vacancy-ordered double perovskite Cs2PtCl6 in Fm-3m, +1.6% uniaxial strain along [110] / HSE06 (remark: doubtful) / CBM effective mass: 0.80 m_0
AlAuGeSe4 in I-4 / MS2 / CBM effective mass: 0.15 m_0